Simulation summary

r²SCAN gives the Sc-Pt-In compound Sc3Pt2In3 (P-62m) an ωp of 4.23 eV, an rms electron group velocity at EF of 5.07 ×10⁵ m/s, a product of electrical resistivity ρ and carrier mean free path λ of 15.1 ×10⁻¹⁶ Ω m², a smallest intraband plasma frequency of 3.17 eV, a largest principal plasma frequency of 5.80 eV and a best-axis ρλ of 8.68 ×10⁻¹⁶ Ω m².
r2SCAN+rVV10 predicts that the strontium copper zinc antimonide Sr2CuZn2Sb3 (P63/mmc) has a formation energy per atom of -0.69 eV per atom.